We ran DFT (r2SCAN) on Ga-site C in the core of the 30° Ga-core Shockley partial in GaAs in F-43m (Burgers vector 1/6⟨112⟩, line along ⟨110⟩, glide plane (111), core structure: glide set, with its core atoms paired along the line, one defect per 16.0 Å of line) (remark: this method missed its lab check in Si) and found that its segregation energy to the dislocation for charge state 0, sign chosen so that positive means attraction is 1.45 eV.
We ran dielectric-dependent r2SCAN hybrid on r2SCAN geometries on B_Ge at the 30° Shockley partial in Ge in Fd-3m (Burgers vector 1/6⟨112⟩, line along ⟨110⟩, glide plane (111), core structure: glide set, with its core atoms paired along the line, one defect per 16.1 Å of line) (remark: the same calculation in r2SCAN missed its lab check in Si; an electronic state is unsure) and found that its segregation energy to the dislocation for charge state -1, sign chosen so that positive means attraction is 0.25 eV.